the product complex of the gas-phase ligand exchange HfF4 + GeH4 → HfHF3 + GeH3F, singlet; ωB97M-V//ωB97X-D3(BJ) (remark: not checked against measurements); H − H(separated reactants) at 298 K 93.7 kJ mol⁻¹